Computed values

| Crystal | Space group | Case | Functional | Mean distance to the closest neighbouring atom [Å] | Average of the 24 shortest interatomic distances from the Ca site [Å] |
|---|---|---|---|---|---|
| CaB12Si | #123 | on the lattice of BaB12Si | DFT (PBEsol) | 1.886 | 3.078 |